Simulation summary

With r2SCAN, we obtain for FeCoP₂ in Pmc2₁, no. 26 a resistivity × MFP, worst axis of 44.7 ×10⁻¹⁶ Ω m² and a transport spin polarization of 30 %.

Calculations on ScAg5Zn6 in Immm with r2SCAN yield a resistivity × MFP, worst axis of 16.1 ×10⁻¹⁶ Ω m².

Calculations on La3Pt7Cu2 in R-3m with r2SCAN yield a resistivity × MFP, worst axis of 22.7 ×10⁻¹⁶ Ω m².

With r2SCAN, we obtain for HfZrCSe in P3̄m1, no. 164 a resistivity × MFP, worst axis of 55.5 ×10⁻¹⁶ Ω m².

Calculations on Ba₄InBi in C2/c, no. 15 with r2SCAN yield a resistivity × MFP, worst axis of 129 ×10⁻¹⁶ Ω m² and a transport spin polarization of 11 %.

Calculations on Ca₂Zn₆Ga in P3̄m1, no. 164 with r2SCAN yield a resistivity × MFP, worst axis of 15.6 ×10⁻¹⁶ Ω m².

With r2SCAN, we obtain for Rh2Te in P-62m a resistivity × MFP, worst axis of 28.9 ×10⁻¹⁶ Ω m².

With r²SCAN+rVV10, we obtain for La₂YBi₃ in Immm, no. 71 a resistivity × MFP, worst axis of 135 ×10⁻¹⁶ Ω m².

Calculations on Sc₃Pt₄Si₄ in Immm, no. 71 with r2SCAN yield a resistivity × MFP, worst axis of 38.7 ×10⁻¹⁶ Ω m².

Calculations on Zr8NiCu3 in P4/mmm with r2SCAN yield a resistivity × MFP, worst axis of 30.7 ×10⁻¹⁶ Ω m².

With r2SCAN, we obtain for NiZn₂Ga in P6₃/mmc, no. 194 a resistivity × MFP, worst axis of 19.0 ×10⁻¹⁶ Ω m².

Calculations on W₂CrMn₃ in R3̄m, no. 166 with r2SCAN yield a resistivity × MFP, worst axis of 12.3 ×10⁻¹⁶ Ω m² and a transport spin polarization of -16 %.

With r2SCAN, we obtain for Ti₄NbAl in Cmcm, no. 63 a resistivity × MFP, worst axis of 80.0 ×10⁻¹⁶ Ω m².

Calculations on Ba2Ni2Si in R-3m with r²SCAN+rVV10 yield a resistivity × MFP, worst axis of 68.4 ×10⁻¹⁶ Ω m² and a transport spin polarization of 19 %.

Calculations on Ag₂AuTe₂ in C2/m, no. 12 with r²SCAN+rVV10 yield a resistivity × MFP, worst axis of 170 ×10⁻¹⁶ Ω m².

Calculations on Y4ZrRh5 in P4/mmm with r2SCAN yield a resistivity × MFP, worst axis of 19.3 ×10⁻¹⁶ Ω m².

With r2SCAN, we obtain for Ca₂IrGa₁₂ in P4/mmm, no. 123 a resistivity × MFP, worst axis of 48.0 ×10⁻¹⁶ Ω m².

Calculations on FePd3 in Pmmn with r2SCAN yield a resistivity × MFP, worst axis of 17.8 ×10⁻¹⁶ Ω m² and a transport spin polarization of 67 %.

With r2SCAN, we obtain for Mg₁₆InAl₁₂ in Cm, no. 8 a resistivity × MFP, worst axis of 21.1 ×10⁻¹⁶ Ω m².

Calculations on Y₂Ga₃Al₂ in Cmcm, no. 63 with r2SCAN yield a resistivity × MFP, worst axis of 40.1 ×10⁻¹⁶ Ω m².

With r2SCAN, we obtain for Ca2Au2In3 in C2/m a resistivity × MFP, worst axis of 20.1 ×10⁻¹⁶ Ω m².

With r2SCAN, we obtain for Cr₂Ni₅Rh₂ in C2/m, no. 12 a resistivity × MFP, worst axis of 14.4 ×10⁻¹⁶ Ω m².

Calculations on ScTiFe₂ in P4/mmm, no. 123 with r2SCAN yield a resistivity × MFP, worst axis of 13.5 ×10⁻¹⁶ Ω m² and a transport spin polarization of 39 %.

Calculations on Ba₅Mg₄In in P4/mmm, no. 123 with r2SCAN yield a resistivity × MFP, worst axis of 37.9 ×10⁻¹⁶ Ω m².